r2SCAN+rVV10 predicts that a free-standing ZrO2 slab (parent phase: monoclinic P21/c, orientation: (011), cation layers: 8) (-3% in-plane biaxial strain, unpassivated) (remark: not checked against measurements) has an effective coordination number (ECN) in cation layer 1 from the surface, top and bottom averaged of 5.0, an effective coordination number (ECN) in cation layer 2 from the surface, top and bottom averaged of 6.1, an effective coordination number (ECN) in cation layer 3 from the surface, top and bottom averaged of 6.6 and an effective coordination number (ECN) in cation layer 4 from the surface, top and bottom averaged of 6.7.

r2SCAN+rVV10 gives free-standing GeO2 in the rutile structure (P42/mnm, (100) slab, thickness = 4 cation layers) (zero adsorbate coverage) (remark: not checked against measurements) an effective coordination number (ECN) in cation layer 1 from the surface, top and bottom averaged of 4.8 and an effective coordination number (ECN) in cation layer 2 from the surface, top and bottom averaged of 6.0.

r2SCAN+rVV10 gives a vacuum-separated HfO2 (001) slab containing 4 cation planes and constructed from the non-centrosymmetric orthorhombic structure (space group Pca2_1) (26 Å² surface cell, each face with 2 O replaced at 2 F per O, polar along [001], faces identified by polarization as cut) (remark: not checked against measurements; the film left that phase as it relaxed, and what it became depends on the search) an effective coordination number in cation layer 1, counted from the positively polarized surface of 6.9, an effective coordination number in cation layer 2, counted from the positively polarized surface of 6.8, an effective coordination number in cation layer 3, counted from the positively polarized surface of 6.8 and an effective coordination number in cation layer 4, counted from the positively polarized surface of 6.9.

r2SCAN+rVV10 predicts that a freestanding Hf0.5Zr0.5O2 membrane with (111) faces and 2 cation layers, derived from the centrosymmetric Pbcn polymorph (pristine surface, alternating planes of hafnium and zirconium, indexed using lattice parameters 4.9, 5.7 and 5.2 Å) (remark: not checked against measurements; the film left that phase as it relaxed, and what it became depends on the search) has an effective coordination number (ECN) in cation layer 1 from the surface, top and bottom averaged of 5.4.